Formula	Space group	Case	Theory	Remark	Result
F diffusion along the Σ5 (310)[001] symmetric tilt grain boundary in bcc Mo	-	-	RPBE	the same calculation in r2SCAN missed its lab check	Q along [001] (formation + migration) 0.68 eV; Q along [1-30] (formation + migration) 0.73 eV; activation energy in the easiest direction minus the bulk value -0.03 eV; activation enthalpy of s·δ·D_gb relative to volume diffusion, lowest-energy direction -2.14 eV
a C dangling bond (backed by three C, a C on a Si site of the top layer) near the interface of SiO2 on the polar faces of 4H-SiC (model 4)	-	0.9 Å into the 4H-SiC from interface 1, the Si face, (0001), of 4H-SiC against SiO2, total charge +1, reaction: C-H + H in a bond of the channel → bare C + H2	HISS + transition-state theory with a kT/h prefactor	one path at one site in one model; the bonds that change differ from those named; the reactants have a lower arrangement; the same calculation in HSE06 missed its lab check	log10 k_f (k_f in s⁻¹, ZPE-corrected) at 125 °C -9.0; log10 k_f (k_f in s⁻¹, ZPE-corrected) at 400 °C 0.2
gaseous FeO(OH)2	-	name: dihydroxooxoiron	ωB97M-V//ωB97X-D3(BJ)	a ground state's spin is unsure; spin-contaminated	change in cation energy upon geometry optimization from the neutral structure -0.22 eV
extra W atom at an in-layer interstitial site of free-standing ML 2H-WS2 at 4% tensile biaxial strain	-	-	DFT-HSE06	not checked against measurements	binding energy of the free neutral atom to the sheet (positive if bound) 3.26 eV
platinum dialuminide (PtAl2)	Fm-3m	V_Al–C complex, C coordinated by 4 Al and 1 Pt, host Pt displaced from the lattice sites	DFT-r2SCAN	-	lowest of the three local vibrational mode energies of C (host atoms fixed) 49 meV; second-lowest of the three local vibrational mode energies of C (host atoms fixed) 60 meV; highest C vibrational frequency ħω in the rigid-lattice approximation 69 meV
amorphous Ta2O5 between TiN(001) electrodes with 5.2 more O per nm²	-	model's 17 Ta atoms bonded to five O in the amorphous Ta2O5 in a stack	PBEsol on r2SCAN geometries	atoms' shifts narrowly missed their lab check; one small model of the interface; the shift's zero is unsure by a few tenths of an eV	mean Ta 4f binding energy shift in the initial-state approximation, relative to the average binding energy in amorphous Ta2O5 at 3–5.5 Å from the metal -0.12 eV; lowest initial-state Ta 4f chemical shift referenced to the mean peak position in amorphous Ta2O5 between 3 and 5.5 Å from the metal -0.54 eV; maximum initial-state Ta 4f core-level shift relative to the mean line in amorphous Ta2O5 3 to 5.5 Å from the metal 0.21 eV
gas-phase reaction W(CO)5(PH3) → W(CO)4(PH3) + CO	-	-	a collision-limit estimate on r2SCAN-D4//PBE0-D3(BJ)	not checked against measurements	log10(k∞,max/s⁻¹) at 200 °C -3.6; log10(k∞,max/s⁻¹) at 300 °C 0.3; log10(k∞,max/s⁻¹) at 400 °C 3.1
an O vacancy holding one H in amorphous Ga-Zn oxide (Ga:Zn = 2:1)	-	charge +1, with H bonded to Ga at 1.59 Å, Zn at 1.92 Å, and 2.54 Å from the nearest O	DFT-r2SCAN	a learned potential made the glass; this method's wavenumbers just missed their lab check	highest harmonic vibrational frequency of H 1802 1/cm; Bader charge of the hydrogen atom -0.44 e
bare (0001) face of ruthenium	-	reaction Hf(NMe2)4 → C8H23HfN4* + H* (by C-H scission; Hf(NMe2)4 = tetrakis(dimethylamido)hafnium) at a full inhibitor layer of acetylacetone (enol) (bound by Hacac → C5H7O2* + ½ H2; 2.5 per nm²), less one molecule per cell,, lateral cell area 1.57 nm², under 10 Pa of gas	transition-state theory on optB88-vdW//r2SCAN+rVV10	not checked against measurements; assumes that the H is carried off; with estimated vibrations	log10(net TOF / s⁻¹) at 150 °C, without competing reactions -0.1; log10(net TOF / s⁻¹) at 250 °C, without competing reactions -1.3; log10(net TOF / s⁻¹) at 350 °C, without competing reactions -2.2
the gas-phase dissociation AuCl(PH3)⁺ → Au(PH3)⁺ + Cl	-	-	ωB97M-V//ωB97X-D3(BJ)	not checked against measurements	dissociation energy (T = 0 K) 1.44 eV
Σ33 (225)[1-10] symmetric tilt grain boundary in fcc Ir	-	-	PBEsol + Landauer transport	the same calculation in r2SCAN missed its lab check	specific resistance 0.578 fΩ m²; mean reflection coefficient for electrons 54.1 %; G/A (Landauer) 0.9358 ×10¹⁵ S/m²
wurtzite CoO(0001) with 5.7 bridging OH per nm² (a model of cobalt's native oxide)	-	reaction [C2H3O2]* + MoO2Cl2 → Cl* + [C2H3O2]MoO2Cl* at a full inhibitor layer of acetic acid (bound by AcOH + OH* → C2H3O2* + H2O; 5.7 per nm²), 1.40 nm² cell, gas at 10 Pa	transition-state theory on HSE06-D3(BJ)//r2SCAN+rVV10	not checked against measurements; from a constrained structure, not a true saddle; in the adsorbed product the ligand only bridges to the surface; its electronic state is in doubt; the product can fall back, so it assumes a further step that takes 1 s; with estimated vibrations	log10(net TOF / s⁻¹) at 250 °C, without competing reactions -5.1; log10(net TOF / s⁻¹) at 400 °C, without competing reactions -6.8; log10(net TOF / s⁻¹) at 550 °C, without competing reactions -7.9
perovskite SrTiO3 with 4 Sr replaced by Ba in a supercell of 8 formula units	-	one quasi-random cell, (001) film at +3% biaxial strain, space group Ama2, pseudocubic axes a ≤ b, single domain at 0 K and fixed strain	DFT-PBEsol	the same calculation in r2SCAN+rVV10 missed its lab check; for one orientation of the dopants; the cell is polar, so this may be a frozen ferroelectric's response; omits the quantum motion that keeps real SrTiO3 non-polar	out-of-plane ε_r between E = −1 and +1 MV/cm 68.0; P(1 MV/cm) − P(0) along the film normal 5.93 μC/cm2; energy stored per unit volume at a through-thickness field of 1 MV/cm 2.93 J/cm³
amorphous In-Zn-O with In:Zn = 1:1	-	Zn atom (neighbours O at 2.03, 2.05, 2.06 and 2.08 Å; H at 1.82 Å; nearest metal Zn at 2.97 Å; 1.82 Å from the defect) at interstitial H (charge 0; as H on metal; nearest metals Zn at 1.8 Å, Zn at 1.8 Å, Zn at 2.9 Å, Zn at 3.1 Å and In at 3.6 Å)	LAK on r2SCAN geometries	a learned potential made the glass; the isotropic part lacks core polarization; this form is never the stable one in HSE06	zinc-67 isotropic hyperfine constant -38.8 MHz; zinc-67 principal hyperfine parameter A of smallest magnitude -27.5 MHz; ⁶⁷Zn hyperfine tensor eigenvalue of second-largest magnitude -36.3 MHz; ⁶⁷Zn hyperfine principal value (largest in magnitude) -52.6 MHz
wurtzite cadmium sulfide	-	point defect Ru_Cd	DD-RSH-CAM	a charge may not be stable	full width at half maximum of the emission band at 300 K for electron capture at charge +2 0.42 eV
Ga-substituted wurtzite Al0.75Sc0.25N (8.33% cation-site substitution)	-	uniform switching path through layered-hexagonal, (0001) film, ε_biax = -1%, one quasirandom Al32Sc12Ga4N48 cell	DFT-r2SCAN	-	P_s along c (ΔP/2) 124.0 μC/cm2
gas-phase dissociation Al(iBu)3⁺ → Al(iBu)2 + iBu⁺ (rearranged)	-	-	ωB97M-V//ωB97X-D3(BJ)	not checked against measurements	dissociation energy (T = 0 K) 1.97 eV
titanium-doped P6₃mc ZnO with 2.08% substitution on the zinc sublattice (8.8×10²⁰ dopant atoms/cm³)	-	non-SOC calculation, ordered array of neutral impurities, host at its undoped r2SCAN lattice constants	DFT-r2SCAN	the same calculation in HSE06 missed its lab check	Burstein–Moss shift ΔE_BM (undoped host, rigid bands, same electron concentration) 1.648 eV; optical effective mass of the undoped host in the rigid-band approximation at the same electron concentration 0.523 m_0; unscreened plasma energy of the undoped host in the rigid-band approximation at the same electron concentration 2.16 eV
12.5 cat% Si-doped t-ZrO2 (P42/nmc) with dopants filling, one after another, neighboring cation layers normal to the polar-phase a axis	-	no applied stress or strain, modeled with a Zr28Si4O64 cell	r2SCAN+rVV10	the tetragonal cell is distorted, and is tetragonal only on average	Si effective coordination number 4.0; average bond length of Si 1.656 angstrom; Zr effective coordination number 6.6; average bond length of Zr 2.145 angstrom; O effective coordination number 2.7; average bond length of O 2.019 angstrom
InGaZnO4 (amorphous, low density, 5.53 g/cm³)	-	Ga atom (bonded to 4 O; 2.42 Å from the defect) at interstitial H (charge +1; as a hydroxyl; nearest metals Zn at 2.3 Å, Ga at 2.4 Å, Zn at 2.8 Å, Zn at 2.9 Å and Zn at 3.1 Å)	HSE06 on r2SCAN geometries	such values missed their lab check; a learned potential made the glass	gallium-71 quadrupolar coupling C_Q 23.7 MHz
SiF adlayer on the Ni/Si-terminated NiSi(111) surface	-	cell cross-section 1.16 nm^2	rev-vdW-DF2	not checked against measurements; lies above a mixture of thinner and denser layers in rev-vdW-DF2	mean formation energy per adsorbate at 5.2 per nm², referenced to HF(g), SiH4(g) and H2(g) -1.59 eV
AlH2(Me-amd) adsorbed on Al/Rh-terminated RhAl(110)	-	Me-amd: N,N'-dimethylacetamidinate	r2SCAN+rVV10//rev-vdW-DF2	the same calculation in rev-vdW-DF2 missed its lab check	chemisorption or physisorption energy (negative if bound) -3.90 eV; ΔE_form (ref. Al(s), CH4(g), NH3(g), H2(g)) 0.86 eV
SiO2 on fully strained Si0.75Ge0.25(001) (a_∥ = a_Si)	-	Si dangling bond (backed by two Si and one Ge, a model of the Pb1 centre) near the interface, 1.0 Å into the Si0.75Ge0.25 from interface 1, total charge +1, reaction: Si-H → bare Si + H in a nearby bond	DFT-r2SCAN	one path at one site in one model; the same calculation in HSE06 missed its lab check	energy of the transition state relative to the neutral passivated site alone and a hole at the valence edge of Si0.75Ge0.25 2.61 eV; energy of the final state relative to the neutral passivated site alone and a hole at the valence edge of Si0.75Ge0.25 2.04 eV
amorphous Si3N4, surface groups: 4.3 NH2/nm² + 4.3 NH/nm²	-	reaction N-H* + MoO2Cl2 → N-MoO2Cl* + HCl at a full inhibitor layer of butylamine (bound by BuNH2 → C4H11N*; 1.7 per nm²), simulation cell cross-section 1.16 nm²	rev-vdW-DF2//r2SCAN+rVV10	not checked against measurements; its edge-sharing tetrahedra may be unusually reactive; one patch of a glass that a learned potential made; the separated products may be too high; the slab has a lower form	reaction energy from the separated reactants to the separated products -0.14 eV